Computed values

tetragonal In$_{2}$TeSe$_{2}$ in I4$_{1}$md, (110) slab | r2SCAN meta-GGA | γ$_{surf}$: 0.4 J/m²
tetragonal BaMgPF in P4/nmm, (102) slab | r2SCAN meta-GGA | γ$_{surf}$: 0.6 J/m²
tetragonal MgCdSi$_{2}$As$_{4}$ in I$\bar{4}$, (110) slab | r²SCAN+rVV10 | γ$_{surf}$: 0.8 J/m²
orthorhombic Cu$_{3}$Pb in Pmmn, (001) slab | r2SCAN meta-GGA | γ$_{surf}$: 0.5 J/m²
hexagonal RuB in P$\bar{6}$m2, (30$\bar{3}$1) slab | r2SCAN meta-GGA | γ$_{surf}$: 3.1 J/m²
Y15Ag16BiSe32 in P1, (010) surface | r2SCAN meta-GGA | γ$_{surf}$: 0.5 J/m²
M'-HoTaO$_{4}$, (010) slab | r2SCAN meta-GGA | γ$_{surf}$: 0.8 J/m²
monoclinic Bi$_{3}$TiNbO$_{9}$ in P2$_{1}$, (100) slab | r2SCAN meta-GGA | γ$_{surf}$: 0.8 J/m²
rhombohedral MgHf$_{3}$N$_{4}$ in R$\bar{3}$m, (01$\bar{1}$5) slab | r2SCAN meta-GGA | γ$_{surf}$: 1.8 J/m²
hexagonal Sc$_{3}$Pd$_{2}$In$_{3}$ in P$\bar{6}$2m, (21$\bar{3}$0) slab | r2SCAN meta-GGA | γ$_{surf}$: 1.3 J/m²
CoNiAl2 in P4/mmm, (111) surface | r2SCAN meta-GGA | γ$_{surf}$: 2.4 J/m²
Pd13B2 in P-1, (012) surface | r2SCAN meta-GGA | γ$_{surf}$: 1.6 J/m²
Nb4CrSi3 in I4/mcm, (101) surface | r2SCAN meta-GGA | γ$_{surf}$: 2.3 J/m²
CeRu2B2 (110) surface in Fddd, orthorhombic | r2SCAN meta-GGA | γ$_{surf}$: 1.9 J/m²
monoclinic Ta$_{5}$W in C2/m, (20$\bar{1}$) slab | r²SCAN+rVV10 | γ$_{surf}$: 3.1 J/m²
hexagonal Zr$_{2}$SbP in P6$_{3}$/mmc, (20$\bar{2}$1) slab | r2SCAN meta-GGA | γ$_{surf}$: 1.4 J/m²